DFT results

the reaction Ir(MeCp)(chd)(g) + 9/4 CH3OH(g) → Ir(s) + 6 C2H4(g) + 9/4 CO(g), chd: 1,3-cyclohexadiene by r2SCAN+rVV10//rev-vdW-DF2 (remark: this method missed its lab check, putting depositions too far uphill) => E_elec(products) − E_elec(reactants) 4.53 eV, free energy change of the reaction at 200 °C, 1 bar of each gas 0.03 eV, free energy change of the reaction at 300 °C, 1 bar of each gas -0.80 eV, free energy change of the reaction at 400 °C, 1 bar of each gas -1.63 eV
perovskite compound SrTiO3, (110) epilayer, biaxial strain 0%, SG Cm by DFT (LDA) (remark: not checked against measurements; its symmetry isn't settled) => calculated band gap Eg 1.97 eV
hydrogen-terminated silicon (111) with one Si-H bond per top-layer atom, etch step (*Si)GeCl3 → *SiCl + GeCl2(g) (GeCl2 leaving), 1.15 nm² slab model by r2SCAN+rVV10 (remark: so low a frequency is only rough) => transition-state imaginary frequency ν‡ (lower limit) 149 cm-1
CsCl-type NiAl(110) / C54 TiSi2(001) junction, written from lowest layer to highest, supercell of 8:5 surface cells, strained by no more than 1.9%, each crystal's close-packed rows at 24° to those just beneath, a-axis shortest, c-axis longest by DFT (PBEsol) (remark: the same calculation in r2SCAN missed its lab check; an idealized interface) => work of adhesion Wad of the NiAl (lower)/TiSi2 (upper) interface 2.92 J/m²